Within transition-state theory on r²SCAN+rVV10, the reaction MoO2Cl2 → MoO2Cl* + Cl* at a full inhibitor layer of (dimethylamino)trimethylsilane (bound by SiMe3(NMe2) → SiC3H9* + C2H6N*; 1.1 per nm²), less one molecule per cell, on Ru(0001) with O adatoms occupying 25% of the hcp hollow sites in a (2×2) array (1.76 nm² cell, gas at 10 Pa) (remark: not checked against measurements; an upper limit; with estimated vibrations) is found to have a log10 of the site-normalized net reaction rate in s⁻¹ at 250 °C, with competing channels neglected of 4.2, a log10 of the site-normalized net reaction rate in s⁻¹ at 400 °C, with competing channels neglected of 4.2 and a log10 of the site-normalized net reaction rate in s⁻¹ at 550 °C, with competing channels neglected of 4.1.
Within optB88-vdW//r²SCAN+rVV10, tetrakis(dimethylamido)hafnium adsorbed on a full inhibitor layer of pyridine (bound by pyridine → pyridine*; 1.9 per nm²) on disordered RuO2 adlayer on Ru(0001) with surface OH coverage of 3.8 per nm² (model of native RuOx on Ru) (1.57 nm² cell) (remark: not checked against measurements; its electronic state is in doubt; one patch of a glass that a learned potential made; the reference layer relaxed to a lower form) is found to have a molecular ΔE_ads (negative for binding) of -1.72 eV.